{"formula": "PbAl2O4(010)", "sg": "Ama2, No. 40", "xc": "r2SCAN meta-GGA", "surface energy γ [J m⁻²]": 1.15}
{"formula": "Mg3Pd2Ga9(001)", "sg": "Immm, No. 71", "xc": "r2SCAN+rVV10", "work function [eV]": 4.08}
{"formula": "MnGe2Te4", "sg": "R-3m, No. 166", "xc": "r2SCAN+U+rVV10", "D_calc [g/cm3]": 6.18, "formation energy ΔEcp relative to the most competing phases [meV/atom]": 17, "density of states at the Fermi energy [per eV per atom]": 0.31}
{"formula": "LaCu4AlH", "sg": "Pm, No. 6", "case": "no spin", "xc": "r2SCAN meta-GGA", "D_calc [g/cm3]": 7.09, "cohesive energy per atom [eV per atom]": 3.90, "density of states at the Fermi energy [per eV per atom]": 0.432}
{"formula": "Zr6FeSn2", "sg": "P-62m", "xc": "DFT (PBEsol)", "net spin moment [μB/atom]": 0.00}
{"formula": "CaGe2", "sg": "P63mc, No. 186", "xc": "r2SCAN meta-GGA", "bulk modulus B [GPa]": 57}
{"formula": "Zr5N2", "sg": "C2/c, No. 15", "case": "B_i defect", "xc": "r2SCAN meta-GGA", "E_bind (single B interstitial) [eV]": 0.66, "volume change on inserting one B atom [Å³]": 5.1, "change in the cell's net magnetic moment due to a single boron interstitial [μ_B]": 0.00}
{"formula": "Re3Ni", "sg": "P63/mmc", "xc": "r2SCAN meta-GGA", "D_calc [g/cm3]": 18.89, "formation energy ΔEcp relative to the most competing phases [meV/atom]": -100, "cohesive energy per atom [eV per atom]": 6.94, "density of states at the Fermi energy [per eV per atom]": 0.34}